Simulation summary

Task: estimate the PBEsol result for Cl diffusion along the Σ3 (111)[1-10] symmetric tilt grain boundary in fcc Cu (remark: the same calculation in r2SCAN missed its lab check).
Answer: E_m of the substitutional Cl–Cu vacancy pair along [1-10] 1.07 eV and E_m of the substitutional Cl–Cu vacancy pair along [11-2] 1.07 eV

Task: estimate the PBEsol result for Cl diffusion along the coincidence interface of Cu(111) with C-terminated 3C-SiC(-1-1-1) (13:9 supercell match, relative rotation 13.9°, with the strain (-1.4% and -1.4%) applied to SiC) (remark: the same calculation in r2SCAN missed its lab check; an idealized interface).
Answer: E_m of the substitutional Cl–Cu vacancy pair along [-101] 1.80 eV and E_m of the substitutional Cl–Cu vacancy pair along [1-21] 1.80 eV